Calculated properties

[binary-encounter-Bethe (BEB) theory on G0W0 levels//ωB97X-D3(BJ)] gaseous TeH(NiPr2), name: (diisopropylamido)hydridotellurium (remark: not checked against measurements): total electron-impact ionization cross section at 10 eV = 0.963 Å², total electron-impact ionization cross section at 12 eV = 2.10 Å², total electron-impact ionization cross section at 15 eV = 5.11 Å², total electron-impact ionization cross section at 20 eV = 11.1 Å², total electron-impact ionization cross section at 30 eV = 19.4 Å², total electron-impact ionization cross section at 50 eV = 25.4 Å²
[r2SCAN+rVV10] perovskite BaZrO3 with 1 La_Ba and 1 Na_Ba substitutions in 8 formula units, lowest arrangement found, stress-free, space group P-4m2 (remark: not checked against measurements): effective coordination number of Na = 8.2, largest displacement of Na from its ideal site = 0.00 Å, mean bond length of La = 2.692 Å, shortest bond of La = 2.597 Å, effective coordination number of La = 9.3, largest displacement of La from its ideal site = 0.00 Å
[RPBE at r2SCAN's lattice] ZB indium monophosphide, phosphorus interstitial, charge -1, C2 symmetry, local vibrational mode: the 2nd highest of 4 found about its light atoms (remark: may depend on the cell's size and k-points): harmonic wavenumber = 375 cm-1
[r2SCAN+rVV10] SiO2(101) (α-cristobalite, 4.9 single silanols/nm²), band of the Hf-O stretch of OH bonded to Hf (mixed with the bend of OH bonded to Hf; 2 modes per cell) at the reacting site after the step Hf-O-H* + Zr(NMe2)4 → Hf-O-Zr(NMe2)3* + HNMe2 (earlier: HfCl4 binds at O-H and loses Cl as HCl, then H2O replaces the grafted group's Cl with OH, releasing HCl (three times)), 1.6 nm² cell (remark: such values missed their lab check in r2SCAN+rVV10; the product may have lower forms; less sure, as it couples to atoms that were held): harmonic wavenumber (intensity-weighted mean) = 594 cm-1, harmonic wavenumber with D in place of H = 588 cm-1
[r2SCAN] Ir at the Σ3 (111)[1-10] symmetric tilt grain boundary in bcc Mo, one solute atom per 0.69 nm² (remark: this method missed its lab check): segregation energy from a substitutional site in bulk Mo (negative if bound) (most stable site) = -1.47 eV
[RPBE at r2SCAN's lattice] wurtzite ZnO in P63mc, Ag on Zn's site next to Al on Zn's site, charge +1, C1 symmetry, local vibrational mode: the 2nd highest of 8, mainly a stretch of O-Al (remark: its lab check passed, but had no case like this): harmonic wavenumber = 693 cm-1
[r2SCAN+rVV10] single Ir atom on S-deficient freestanding monolayer 1T-TiS2, one S atom removed from the top surface, at the transition state for passing through: deformation energy of the sheet = 2.35 eV
[RPA@PBEsol//r2SCAN+rVV10] pristine rutile TiO2(110) after substitution of 2 Br for each of 5.2 O/nm², reaction O(surface) + 2 HBr(g) → 2 Br(surface) + H2O(g), 1.15 nm² cell (remark: not checked against measurements; a rebuilt layer, which a real surface needn't reach; sensitive to the slab's thickness): mean reaction energy (from zero up to this coverage) = -0.45 eV
[HSE06 on r2SCAN+rVV10 geometries] Pca2₁ ZrO2, clamped to the polar phase's (101) plane at -2% biaxial strain, in its own lowest orientation (remark: not checked against measurements): energy relative to the polar Pca21 film = 0.0 meV per formula unit
[r2SCAN ΔSCF on r2SCAN+rVV10 geometries] bare Ta(110) slab, surface Ta atom (bonded to 9 Ta, and to N of the adsorbate; 0.1 Å above the adsorbate-free surface's top heavy atom) beside reacted NO (split into N (on Ta) and O (on Ta)), coverage 0.81 per nm² (remark: other products may be lower): core-level Ta 4f7/2 binding energy (from the Fermi level, calibrated to one measured line) = 22.08 eV, core-level Ta 4f7/2 binding-energy shift (relative to the substrate's own line) = 0.51 eV, initial-state part of the Ta 4f7/2 shift (relative to the substrate's own line) = 0.56 eV, final-state (screening) part of the Ta 4f7/2 shift (relative to the substrate's own line) = -0.05 eV
[PBEsol] diffusion of the pair of substitutional Ge and a vacancy on Al sites along the coincidence interface of Al3Sc(111) with O-terminated α-quartz SiO2(0001), matched at 3:4 surface cells, rotated by 30°, SiO2 strained by 1.7% and 1.7% (remark: the same calculation in r2SCAN missed its lab check; an idealized interface; a lower structure may exist): migration barrier (along [10-1]) = 2.19 eV, migration barrier (along [-12-1]) = 2.19 eV, migration barrier in the easiest direction minus the bulk's = 1.04 eV, migration barrier in the easiest direction minus the bulk's, plus the segregation energy = -0.89 eV
[RPBE on r2SCAN geometries] TiC in Fm-3m, Hf migration by the vacancy mechanism, on Ti's site, paired with a vacancy of Ti (remark: not checked against measurements): solute-vacancy binding energy (positive if they attract) = 0.10 eV
[HSE06] Ru_Mo–H_ad complex in free-standing monolayer 2H-MoS2: highest stable charge = 1 e, lowest stable charge = -1 e
[LC-ωPBE-D3(BJ)/SMD//B3LYP-D4] aqueous cleavage of the Ge-O bond of GeH2(GeH3)-OH (a cluster model of germanium) by OH⁻, 3 further explicit waters, etchant at 1 mol/L, associative path (remark: this method missed its lab check; the change with temperature is unreliable): log10 of the Eyring rate per bond in s⁻¹ (80 °C, 1 mol/L of etchant) = 4.6
[HSE06+rVV10 on r2SCAN+rVV10 geometries] one Cs atom on free-standing monolayer 1H-WS2 with a vacancy of one W and three of its S neighbours (cut from the upper face) (remark: not checked against measurements): barrier to pass through the sheet from where it lands (from above) = 5.12 eV, barrier to pass through the sheet from where it lands (from below) = 5.10 eV
[HSE06] monoclinic hafnium(IV) oxide in #14, silicon–titanium complex (Si(Hf)–Ti(Hf)), charge -1, spin 1/2, about C1 symmetry, nucleus: Hf with 7 O at 2.05 to 2.25 Å, 3.33 Å from the atom with the most spin: net spin on the atom (in its Voronoi cell) = 0.003 electrons, net d spin on the atom (in its PAW sphere) = 0.002 electrons